Computed values

When Mg9InAl2 (space group P4/mmm) is calculated with DFT-PBEsol, the incompressibility is 45 GPa.

In experiments on SrSi2 (P4332), the bulk modulus is 50.3 GPa (SrSi2 type). We ran DFT-r2SCAN on α-SrSi2 and found that its incompressibility is 64 GPa.

When trigonal SnSc4S7 (space group P-3m1) is calculated with DFT (LDA), the incompressibility is 48 GPa.

When tetragonal Mg5Ni (space group P4/mmm) is calculated with EAM (force field) (remark: doubtful: it relaxed to a cell whose proportions differ from the given one's by over 8%), the incompressibility is 46 GPa.